Within r²SCAN+rVV10, the reaction [C3H8N]* + Hf(NMe2)4 → NMe2* + [C3H8N]Hf(NMe2)3* (Hf(NMe2)4 = tetrakis(dimethylamido)hafnium) at a full inhibitor layer of trimethylamine (bound by NMe3 → C3H8N* + ½ H2; 3.2 per nm²), less one molecule per cell, on bare Ru(0001) (1.57 nm² cell) (remark: not checked against measurements; from a constrained structure, not a true saddle) is found to have an apparent barrier (transition state vs. separated reactants) of -0.12 eV and a transition-state energy relative to the adsorbed state of 0.97 eV.

Within r²SCAN+rVV10, the reaction O-H* + Hf(NMe2)4 → O-Hf(NMe2)3* + HNMe2 (Hf(NMe2)4 = tetrakis(dimethylamido)hafnium) at a full inhibitor layer of benzenethiol (bound by PhSH + OH* → C6H5S* + H2O; 4.2 per nm²), less one molecule per cell, on amorphous HfO2 with 6.7 OH per nm² (1.19 nm² cell) (remark: not checked against measurements; a surface atom is drawn up, over an unknown barrier; from a constrained structure, not a true saddle; one patch of a glass that a learned potential made) is found to have an apparent barrier (transition state vs. separated reactants) of 0.63 eV, a transition-state energy relative to the adsorbed state of 1.52 eV and a ΔE_TS, inhibited minus uninhibited surface, each at its best site of 2.69 eV.

Within optB88-vdW//r²SCAN+rVV10, the reaction HfCp2Me2 → Hf(C5H5)2Me* + Me* (HfCp2Me2 = bis(cyclopentadienyl)dimethylhafnium) at a full inhibitor layer of trimethoxy(propyl)silane (bound by Si(nPr)(OMe)3 → SiC5H13O2* + CH2O* + ½ H2; 2.0 per nm²) on clean W(110) surface (in-plane cell area 1.48 nm²) (remark: not checked against measurements; an unconfirmed saddle; the inhibitors move aside, over an unknown barrier) is found to have an apparent barrier (transition state vs. separated reactants) of 0.85 eV, a transition-state energy relative to the adsorbed state of 1.87 eV and a ΔE_TS, inhibited minus uninhibited surface, each at its best site of 2.41 eV.

Within optB88-vdW//r²SCAN+rVV10, the reaction O-H* + Ru(cymene)(chd) → O-Ru(cymene)(chd·H)* (Ru(cymene)(chd) = (1,3-cyclohexadiene)(p-cymene)ruthenium) at a full inhibitor layer of acetic acid (bound by AcOH + OH* → C2H3O2* + H2O; 3.4 per nm²), less one molecule per cell, on amorphous SiO₂ surface bearing 4.1 OH groups per nm² (in-plane cell area 1.45 nm²) (remark: not checked against measurements; an unconfirmed saddle; one patch of a glass that a learned potential made; the slab has a lower form) is found to have an apparent barrier (transition state vs. separated reactants) of -0.58 eV, a transition-state energy relative to the adsorbed state of 0.62 eV and a ΔE_TS, inhibited minus uninhibited surface, each at its best site of 0.40 eV.

The reaction N-H* + HfCp(NMe2)3 → N-Hf(C5H5)(NMe2)2* + HNMe2 (HfCp(NMe2)3 = (cyclopentadienyl)tris(dimethylamido)hafnium) at a full inhibitor layer of pivalic acid (bound by tBuCOOH + NH2* → C5H9O2* + NH3; 3.4 per nm²) on amorphous Si₃N₄ surface with 4.3 NH₂ nm⁻² and 4.3 NH nm⁻² (in-plane cell area 1.16 nm²) was studied in HSE06-D3(BJ)//r²SCAN+rVV10 (remark: not checked against measurements; from a constrained structure, not a true saddle; its edge-sharing tetrahedra may be unusually reactive; one patch of a glass that a learned potential made; the slab has a lower form), where its apparent barrier (transition state vs. separated reactants) equals 9.74 eV, its transition-state energy relative to the adsorbed state equals 10.49 eV and its ΔE_TS, inhibited minus uninhibited surface, each at its best site equals 10.33 eV.

Within r²SCAN+rVV10, the reaction O-[C4H12NSi]* + MoO2Cl2 → O-MoOCl2(O[C4H12NSi])* at a full inhibitor layer of bis(dimethylamino)dimethylsilane (bound by SiMe2(NMe2)2 + H* → SiC4H12N* + C2H7N; 1.8 per nm²), less one molecule per cell, on amorphous Al2O3 with 7.2 OH per nm² (1.11 nm² cell) (remark: not checked against measurements; an unconfirmed saddle; one patch of a glass that a learned potential made; other bonds change too; the slab has a lower form) is found to have an apparent barrier (transition state vs. separated reactants) of -0.29 eV and a transition-state energy relative to the adsorbed state of 1.16 eV.

The reaction HfCp(NMe2)3 → C11H22HfN3* + H* (by C-H scission; HfCp(NMe2)3 = (cyclopentadienyl)tris(dimethylamido)hafnium) at a full inhibitor layer of pivalic acid (bound by tBuCOOH → C5H9O2* + ½ H2; 3.4 per nm²), less one molecule per cell, on clean Cu(111) surface (in-plane cell area 1.48 nm²) was studied in r²SCAN+rVV10 (remark: not checked against measurements; an unconfirmed saddle; the inhibitors move aside, over an unknown barrier), where its apparent barrier (transition state vs. separated reactants) equals 0.14 eV, its transition-state energy relative to the adsorbed state equals 1.46 eV and its ΔE_TS, inhibited minus uninhibited surface, each at its best site equals 0.78 eV.

The reaction MoOF4 → MoF4* + O* at a full inhibitor layer of butanethiol (bound by BuSH → C4H9S* + ½ H2; 5.9 per nm²), less one molecule per cell, on clean Mo(110) surface (in-plane cell area 1.54 nm²) was studied in rev-vdW-DF2//r²SCAN+rVV10 (remark: not checked against measurements; the inhibitors move aside, over an unknown barrier; the top may be a constrained point on the way into the layer), where its apparent barrier (transition state vs. separated reactants) equals -0.94 eV and its ΔE_TS, inhibited minus uninhibited surface, each at its best site equals 2.54 eV.

Within r²SCAN+rVV10, the reaction [C6H6N]* + Ru(tmm)(CO)3 → [C6H6N]Ru(tmm)(CO)2* + CO (Ru(tmm)(CO)3 = tricarbonyl(trimethylenemethane)ruthenium) at a full inhibitor layer of aniline (bound by aniline → C6H6N* + ½ H2; 4.5 per nm²), less one molecule per cell, on bare TiN(100) (1.78 nm² cell) (remark: not checked against measurements; an unconfirmed saddle) is found to have an apparent barrier (transition state vs. separated reactants) of 1.88 eV and a transition-state energy relative to the adsorbed state of 2.31 eV.